1. sapphire (Al₂O₃), (N_O–N_O) defect complex, charge +1, spin 1/2, about C1 symmetry, nucleus: Al with 5 O at 1.84 to 1.99 Å and 1 N at 1.93 Å, 1.93 Å from the atom with the most spin: r2SCAN on HSE06 geometries (remark: the isotropic part lacks core polarization) isotropic ²⁷Al hyperfine coupling a -15.6 MHz, axial ²⁷Al hyperfine coupling b (A∥ = a + 2b) 1.26 MHz
2. wurtzite AlN, P_Al, charge -1, spin 1/2, about Cs symmetry, nucleus: Al with 4 N at 1.88 to 1.90 Å, 5.03 Å from the atom with the most spin, mean of 2 alike: DD-PBE0 on HSE06 geometries (remark: this charge is never the stable one; the isotropic part lacks core polarization) isotropic ²⁷Al hyperfine coupling a 9.74 MHz, axial ²⁷Al hyperfine coupling b (A∥ = a + 2b) 0.66 MHz